DFT results

crystal & space group & system & method & remark & result \\
\hline
NaBi$_2$TaO$_6$ & R3 & $\mathrm{Mo_{Ta}}$, 1 in 4 & DFT-r2SCAN & - & total magnetization of the cell 1 Bohr magnetons \\
K$_2$Cu$_3$Ge$_5$O$_{14}$ & P$\bar{1}$ & $\mathrm{Ga_{Ge}}$ (site 3 of 3), 1 in 5 & DFT-PBEsol & - & total magnetization of the cell 2 Bohr magnetons; largest single-site spin moment (m$_{max}$) 0.475 Bohr magnetons \\
Ba3SrTa2O9 & P63/m & neutral Sr-on-Ta antisite, 30-atom cell & DFT (LDA) & - & total magnetization of the cell 3 Bohr magnetons; largest single-site spin moment (m$_{max}$) 0.899 Bohr magnetons \\
In$_3$GaAl$_4$N$_8$ & Cm & $\mathrm{V_{N}}^{0}$ (site 8 of 8), 32-atom cell & DFT-PBEsol & doubtful & total magnetization of the cell 0.497 Bohr magnetons; largest single-site spin moment (m$_{max}$) 0.020 Bohr magnetons \\
In3GaSe4 & P3m1 & Pb substituting for Ga, 1 in 4 & DFT (LDA) & doubtful: the moment doesn't fit the electron count, so bands are partly filled on this k-mesh & total magnetization of the cell 0.556 Bohr magnetons; largest single-site spin moment (m$_{max}$) 0.147 Bohr magnetons \\
Cd$_8$S$_3$Se$_5$ & P3m1 & $\mathrm{Sb_{Se}}$ (site 2 of 5), 1 in 15 & DFT-PBEsol & doubtful: the moment doesn't fit the electron count, so bands are partly filled on this k-mesh & total magnetization of the cell 0.556 Bohr magnetons; largest single-site spin moment (m$_{max}$) 0.146 Bohr magnetons \\
B20 RuGe & - & $\mathrm{Cl_{Ge}}$, 25% Cl & HLE17 & doubtful: a missing or small moment may come from starting with too little spin, or none & total magnetization of the cell 0.016 Bohr magnetons; largest single-site spin moment (m$_{max}$) 0.017 Bohr magnetons \\
YHfCo$_4$ & F$\bar{4}$3m & $\mathrm{V_{Co}}^{0}$, 24-atom cell & DFT-PBEsol & doubtful: two programs disagree under PBEsol & total magnetization of the cell 8.922 Bohr magnetons \\
6H-zinc sulphide & - & $\mathrm{Pd_{Zn}}$ (site 3 of 3), 1 in 18 & DFT-PBEsol & doubtful: the moment doesn't fit the electron count, so bands are partly filled on this k-mesh & total magnetization of the cell 1.75 Bohr magnetons; largest single-site spin moment (m$_{max}$) 0.666 Bohr magnetons \\
IGZO (InGaZnO$_4$) & R3m & $\mathrm{Cd_{In}}$, 1 in 4 & DFT-PBEsol & - & total magnetization of the cell 0.992 Bohr magnetons; largest single-site spin moment (m$_{max}$) 0.134 Bohr magnetons \\
trirutile nickel tantalate & - & $\mathrm{Ag_{Ta}}$, 25% Ag & DFT-PBEsol & doubtful: the moment doesn't fit the electron count, so bands are partly filled on this k-mesh & total magnetization of the cell 1.196 Bohr magnetons; largest single-site spin moment (m$_{max}$) 0.656 Bohr magnetons \\
vanadyl molybdate (VMoO$_5$) & P4/n & $\mathrm{Te_{Mo}}$, 1 in 4 & DFT-HSE06 & - & total magnetization of the cell 2 Bohr magnetons; largest single-site spin moment (m$_{max}$) 0.464 Bohr magnetons \\